Computed values

GaP, H in an interstitial position, μ$_{tot}$(q = +1) = 0 μB, μ$_{tot}$(q = 0) = 1 μB, q = 0 in a metastable atomic configuration; r2SCAN (remark: one charge is never the lowest (negative U); other motions may carry the capture; such barriers missed their lab check, and real ones can be far lower); Marcus electron-capture barrier, q = +1 0.04 eV
β-Si3N4 in P63/m, B on Si's site next to O on N's site, on the N site with 3 Si neighbours at a mean 1.73 Å, net spin 0 μB at charge 0 and 1 μB at charge -1; r2SCAN (remark: one charge is never the lowest (negative U); from an extrapolated curve; such barriers missed their lab check, and real ones can be far lower); Marcus electron-capture barrier, q = 0 0.22 eV
bixbyite In$_{2}$O$_{3}$ in Ia-3, No. 206, N–H complex ($\mathrm{N_{O}}$–$\mathrm{H_{i}}$), μ$_{tot}$(q = +1) = 1 μB, μ$_{tot}$(q = 0) = 0 μB, q = 0 in a metastable atomic configuration; r2SCAN (remark: one charge is never the lowest (negative U); the host also self-traps holes; such barriers missed their lab check, and real ones can be far lower); Marcus activation energy for hole capture by the defect in charge state 0 0.00 eV
ordered Hf$_{0.5}$Zr$_{0.5}$O$_{2}$ in Pc, No. 7, C at the O position, O site, CN = 2 Hf + 2 Zr, ⟨d⟩ = 2.19 Å, M = 0 μB (q = +4) and 1 μB (q = +3), metastable geometry for q = +4; DD-r²SCAN (remark: it has rearranged away from the named sites; such barriers missed their lab check, and real ones can be far lower); Marcus electron-capture barrier, q = +4 0.70 eV
α-Al$_{2}$O$_{3}$ in R-3c, No. 167, As at the O position, net magnetization 0 μB (q = +1), 1 μB (q = 0); r2SCAN (remark: a lower electronic state was found; other motions may carry the capture; one vibration describes it poorly; such barriers missed their lab check, and real ones can be far lower); Marcus activation energy for hole capture by the defect in charge state 0 0.11 eV
α-quartz SiO$_{2}$, P–P complex ($\mathrm{P_{Si}}$–$\mathrm{P_{Si}}$), net magnetization 1 μB (q = +1), 0 μB (q = 0); r2SCAN (remark: one charge is never the lowest (negative U); one vibration describes it poorly; such barriers missed their lab check, and real ones can be far lower); Marcus electron-capture barrier, q = +1 0.32 eV; classical barrier for hole capture at charge state 0 (configuration-coordinate diagram) 0.21 eV; Marcus activation energy for hole capture by the defect in charge state 0 0.07 eV
hexagonal La$_{2}$O$_{3}$ in P-3m1, No. 164, Ni at the La position, net magnetization 5 μB (q = +2), 4 μB (q = +1); r2SCAN (remark: the same atoms are lower as another defect; the spin is unsure; the host also self-traps holes; from an extrapolated curve; such barriers missed their lab check, and real ones can be far lower); Marcus activation energy for hole capture by the defect in charge state +1 0.09 eV
baddeleyite-type HfO$_{2}$, In–Lu complex ($\mathrm{In_{Hf}}$–$\mathrm{Lu_{Hf}}$), μ$_{tot}$(q = -1) = 1 μB, μ$_{tot}$(q = -2) = 0 μB, q = -2 in a metastable atomic configuration; HISS (remark: one charge is never the lowest (negative U); the pair isn't bound at some charges; such barriers missed their lab check, and real ones can be far lower); Marcus electron-capture barrier, q = -1 2.42 eV
2H-WSe$_{2}$ in P6$_{3}$/mmc, No. 194, W vacancy, μ$_{tot}$(q = 0) = 2 μB, μ$_{tot}$(q = -1) = 3 μB, q = 0 in a metastable atomic configuration; DD-r²SCAN (remark: the spin is unsure; the carrier changes its orbital on the way; such barriers missed their lab check, and real ones can be far lower); Marcus activation energy for hole capture by the defect in charge state -1 0.36 eV
ZnTe, Sb at the Zn position, net magnetization 0 μB (q = +1), 1 μB (q = 0); HISS (remark: one vibration describes it poorly; such barriers missed their lab check, and real ones can be far lower); Marcus electron-capture barrier, q = +1 0.05 eV
GaAs, vacancy–H complex ($\mathrm{V_{As}}$–$\mathrm{H_{i}}$), net magnetization 1 μB (q = -1), 0 μB (q = -2); r2SCAN (remark: one charge is never the lowest (negative U); the same atoms are lower as another defect; one vibration describes it poorly; from an extrapolated curve; such barriers missed their lab check, and real ones can be far lower); Marcus electron-capture barrier, q = -1 0.06 eV; Marcus activation energy for hole capture by the defect in charge state -2 0.03 eV
AlN, C–vacancy complex ($\mathrm{C_{N}}$–$\mathrm{V_{Al}}$), net magnetization 1 μB (q = -1), 0 μB (q = -2); HISS (remark: one charge is never the lowest (negative U); such barriers missed their lab check, and real ones can be far lower); Marcus electron-capture barrier, q = -1 2.49 eV; Marcus activation energy for hole capture by the defect in charge state -2 1.28 eV
rutile GeO$_{2}$, Ta at the Ge position, net magnetization 0 μB (q = +1), 1 μB (q = 0); r2SCAN (remark: one charge would lose its carrier to a band; from an extrapolated curve; such barriers missed their lab check, and real ones can be far lower); Marcus electron-capture barrier, q = +1 0.34 eV; Marcus activation energy for hole capture by the defect in charge state 0 1.65 eV
diamond-cubic Ge in Fd-3m, As on Ge's site next to P on Ge's site, net spin 0 μB at charge +2 and 1 μB at charge +1; DD-r²SCAN (remark: the pair isn't bound at some charges; from an extrapolated curve; such barriers missed their lab check, and real ones can be far lower); Marcus electron-capture barrier, q = +2 0.10 eV; Marcus activation energy for hole capture by the defect in charge state +1 0.02 eV
cubic Y2O3 in Ia-3, Co on Y's site, on the Y site with 6 O neighbours at a mean 2.28 Å, net spin 3 μB at charge +1 and 4 μB at charge 0, in a metastable form at charge +1; r2SCAN (remark: the same atoms are lower as another defect; from an extrapolated curve; such barriers missed their lab check, and real ones can be far lower); Marcus electron-capture barrier, q = +1 2.24 eV
fluorite CaF$_{2}$, Y at the Ca position, μ$_{tot}$(q = 0) = 1 μB, μ$_{tot}$(q = -1) = 0 μB, q = -1 in a metastable atomic configuration; HISS (remark: one charge is never the lowest (negative U); one charge would lose its carrier to a band; from an extrapolated curve; such barriers missed their lab check, and real ones can be far lower); Marcus electron-capture barrier, q = 0 0.36 eV
zircon-type HfSiO$_{4}$, Co at the Hf position, net magnetization 4 μB (q = -1), 3 μB (q = -2); r2SCAN (remark: a real capture probably passes through an excited state; such barriers missed their lab check, and real ones can be far lower); Marcus activation energy for hole capture by the defect in charge state -2 0.50 eV
monoclinic Ga$_{2}$O$_{3}$, C–vacancy complex ($\mathrm{C_{O}}$–$\mathrm{V_{O}}$), 4-fold Ga-coordinated O site (mean distance 2.01 Å) and 3-fold Ga-coordinated O site (mean distance 1.87 Å), total magnetic moment 1 μB for q = -1 and 0 μB for q = -2, metastable configuration for q = -1; HSE06 (remark: one charge is never the lowest (negative U); the carrier changes its orbital on the way; the host also self-traps holes; such barriers missed their lab check, and real ones can be far lower); Marcus activation energy for hole capture by the defect in charge state -2 0.85 eV
MgO, Mg vacancy, net magnetization 3 μB (q = +1), 2 μB (q = 0); DD-r²SCAN (remark: the carrier changes its orbital on the way; such barriers missed their lab check, and real ones can be far lower); Marcus activation energy for hole capture by the defect in charge state 0 0.00 eV
InP, Re at the In position, net magnetization 2 μB (q = +2), 1 μB (q = +1); r2SCAN (remark: such barriers missed their lab check, and real ones can be far lower); Marcus electron-capture barrier, q = +2 1.97 eV; classical barrier for hole capture at charge state +1 (configuration-coordinate diagram) 0.00 eV; Marcus activation energy for hole capture by the defect in charge state +1 0.00 eV
CdTe, Ta at the Cd position, net magnetization 0 μB (q = +3), 1 μB (q = +2); DD-r²SCAN (remark: such barriers missed their lab check, and real ones can be far lower); Marcus electron-capture barrier, q = +3 1.31 eV; classical barrier for hole capture at charge state +2 (configuration-coordinate diagram) 0.00 eV; Marcus activation energy for hole capture by the defect in charge state +2 0.00 eV
InGaZnO$_{4}$ in P2/m, No. 10, Ga–W complex ($\mathrm{Ga_{Zn}}$–$\mathrm{W_{In}}$), cation-ordered structure, In site coordinated by 6 O, average distance 2.19 Å, total magnetic moment 1 μB for q = +3 and 2 μB for q = +2; HISS (remark: the pair isn't bound at some charges; the carrier changes its orbital on the way; such barriers missed their lab check, and real ones can be far lower); Marcus electron-capture barrier, q = +3 0.01 eV; Marcus activation energy for hole capture by the defect in charge state +2 0.62 eV
monoclinic ZrO$_{2}$ in P2$_{1}$/c, No. 14, C in an interstitial position, μ$_{tot}$(q = +3) = 1 μB, μ$_{tot}$(q = +2) = 0 μB, q = +3 in a metastable atomic configuration; r2SCAN (remark: one charge is never the lowest (negative U); the host also self-traps holes; from an extrapolated curve; such barriers missed their lab check, and real ones can be far lower); Marcus activation energy for hole capture by the defect in charge state +2 0.14 eV
tetragonal SrTiO$_{3}$, Cd at the Ti position, net magnetization 1 μB (q = -1), 0 μB (q = -2); DD-r²SCAN (remark: one charge is never the lowest (negative U); depends on the cell's size; may include a distortion of the host itself; from an extrapolated curve; such barriers missed their lab check, and real ones can be far lower); Marcus electron-capture barrier, q = -1 0.51 eV; classical barrier for hole capture at charge state -2 (configuration-coordinate diagram) 0.08 eV; Marcus activation energy for hole capture by the defect in charge state -2 0.10 eV